Tm2Te5O13 in P-1 was studied in r²SCAN+rVV10 shifted to the HSE06 gap, where its zero-frequency electronic refractive index equals 2.09, its high-frequency dielectric constant equals 4.37, its 589 nm refractive index equals 2.15, its long-wavelength Δn equals 0.058, its birefringence Δn at 589 nm equals 0.066 and its reciprocal dispersive power equals 25.
C3H6N8O in P21/c was studied in r²SCAN+rVV10, where its NN H–N separation equals 1.02 Å, its NN C–N separation equals 1.29 Å, its smallest nitrogen–nitrogen separation d_min equals 1.31 Å and its NN C–O separation equals 1.36 Å.
SrBaGeSe4 in P21/m was studied in r²SCAN+rVV10, where its C46 equals -3.0 GPa.
Within r²SCAN, intermetallic ZrNiRhCu in Pmmm (remark: metallic, and in good metals electrons carry most of the heat) is found to have a bulk-to-shear modulus ratio of 2.32, a longitudinal speed of sound of 5.59 km/s, a shear-wave speed cs of 2.92 km/s, a Debye velocity of 3.27 km/s, a T_Debye of 404 K and a lower limit of lattice thermal conductivity of 1.1 W/(m·K).